We ran GGA-PBEsol on full-Heusler TaRu₂Ga and found that its density of states N(E) averaged over approximately E_F ± 0.2 eV is 0.056 states/eV per atom, its polycrystalline shear modulus in the Voigt-Reuss-Hill approximation is 128.9 GPa, its aggregate Young's modulus Y (VRH) is 332.8 GPa, its C11 is 431.9 GPa, its C12 is 182.7 GPa and its C44 is 131.8 GPa.
We ran revTPSS on Li2RhIn (F-43m) (on the lattice of Li2AgIn) and found that its density of states N(E) averaged over approximately E_F ± 0.2 eV is 0.396 states/eV per atom and its mean Fermi velocity ⟨v_F⟩ is 6.906 10⁵ m/s.
We ran GGA-PBE on rock-salt HfC (pressurized to 16 GPa) and found that its density of states N(E) averaged over approximately E_F ± 0.2 eV is 0.140 states/eV per atom.
When L12 ScAl₃ (at the lattice parameters of ScGa₃) is calculated with WC, the density of states N(E) averaged over approximately E_F ± 0.2 eV is 0.309 states/eV per atom.
We ran r²SCAN on CuAl (P2/m) and found that its density of states N(E) averaged over approximately E_F ± 0.2 eV is 0.303 states/eV per atom.
We ran GGA-PBEsol on MoW₂ (I4/mmm) (at the lattice parameters of NbW₂) and found that its density of states N(E) averaged over approximately E_F ± 0.2 eV is 0.519 states/eV per atom, its mean Fermi velocity ⟨v_F⟩ is 7.051 10⁵ m/s, its polycrystalline shear modulus in the Voigt-Reuss-Hill approximation is 129.2 GPa, its aggregate Young's modulus Y (VRH) is 333.0 GPa, its C11 is 463.7 GPa and its C12 is 164.9 GPa.
We ran DFT-LDA on A15 V₃Co (remark: doubtful) and found that its density of states N(E) averaged over approximately E_F ± 0.2 eV is 0.779 states/eV per atom.
We ran GGA-PBEsol on NbTi₃N₄ (P4/mmm) (at the lattice parameters of HfTi₃N₄) and found that its density of states N(E) averaged over approximately E_F ± 0.2 eV is 0.424 states/eV per atom.
When ZrTaN₂ (P6̄m2) is calculated with LDA (VWN), the density of states N(E) averaged over approximately E_F ± 0.2 eV is 0.361 states/eV per atom and the mean Fermi velocity ⟨v_F⟩ is 4.603 10⁵ m/s.
We ran rev-vdW-DF2 on AgCd (Pm3̄m) (+2.4% [111] uniaxial strain) and found that its density of states N(E) averaged over approximately E_F ± 0.2 eV is 0.251 states/eV per atom and its mean Fermi velocity ⟨v_F⟩ is 15.51 10⁵ m/s.
When rock-salt ScAs (Fm3̄m) (-2% equibiaxial strain in (001)) is calculated with GGA-PBE, the density of states N(E) averaged over approximately E_F ± 0.2 eV is 0.135 states/eV per atom, the elastic strain energy is 12.06 meV atom⁻¹ and the direction-averaged in-plane stress σ_ip (positive for tension) is -4.855 GPa.
When Rb (Im3̄m) ((001) biaxial strain, ε_∥ = +1.6%, ε_⊥ = 0) is calculated with GGA-PBEsol, the density of states N(E) averaged over approximately E_F ± 0.2 eV is 0.897 states/eV per atom, the mean Fermi velocity ⟨v_F⟩ is 7.335 10⁵ m/s, the orientationally averaged unscreened plasma frequency is 3.751 eV, the Drude ħω_p (ab-plane component) is 3.756 eV, the Drude plasma frequency for light polarized along c is 3.742 eV and the directionally averaged resistivity–mean free path product is 25.53 10⁻¹⁶ Ω m². In experiments on unstrained Rb (Im-3m), the plasma energy is 3.65 eV (from optical plasma edge, core polarisation neglected).